## LaGa2 (space group P6/mmm)
r2SCAN, for the best-conducting or the mean polarisation results
remark: above a zero of ε1 at 0.72 eV that is too damped to count
lowest plasmon energy for the electric field along the most conductive direction or averaged over directions: 12.99 eV